Computed values

compound; system; theory; remark; result
Ge–O bond cleavage in Ge(OH)2F-OGe(OH)3 (a cluster model of GeO2) by HCl in aqueous solution; 3 additional explicit water molecules, 1 M preassociated etchant, associative pathway; ωB97M-V/C-PCM//B3LYP-D4; this method missed its lab check; "ΔG‡ at 25 °C (maximum rise in G from the reactants or any prior minimum) 23.4 kJ/mol; log10(k_Eyring/s⁻¹) per bond at 25 °C with 1 mol/L pre-associated etchant 8.7"
the aqueous cleavage of the Si-H bond of Si(GeH3)3-H (a cluster model of SiGe) by HF; 3 further explicit waters, etchant at 1 mol/L, associative path; ωB97M-V/C-PCM//B3LYP-D4; this method missed its lab check; "ΔG‡ at 25 °C (maximum rise in G from the reactants or any prior minimum) 104.1 kJ/mol; log10(k_Eyring/s⁻¹) per bond at 25 °C with 1 mol/L etchant -5.4"
acid hydrolysis reaction [GeF4–F]⁻(aq) + H3O⁺(aq) (Ge–F cleavage); 3 extra explicit H2O, [etchant] = 1 M, associative pathway; ωB97M-V/SMD//B3LYP-D4; this method missed its lab check; "ΔG‡ at 25 °C (maximum rise in G from the reactants or any prior minimum) 57.2 kJ/mol; log10(k_Eyring/s⁻¹) per bond at 25 °C with 1 mol/L etchant 2.8; common logarithm of the per-bond second-order rate constant k2 in L mol⁻¹ s⁻¹ (Eyring theory, 25 °C, infinite dilution) 2.8"
the aqueous cleavage of the Si-Ge bond of SiH(GeH3)F-GeH3 (a cluster model of SiGe) by OH⁻; 3 further explicit waters, etchant at 1 mol/L, associative path; ωB97M-V/C-PCM//B3LYP-D4; "this method missed its lab check; rough, as its top isn't a saddle; ωB97M-V's barriers for Ge and SiGe are far above those from measured etch rates"; "ΔG‡ at 25 °C (maximum rise in G from the reactants or any prior minimum) 36.3 kJ/mol; log10(k_Eyring/s⁻¹) per bond at 25 °C with 1 mol/L etchant 6.4"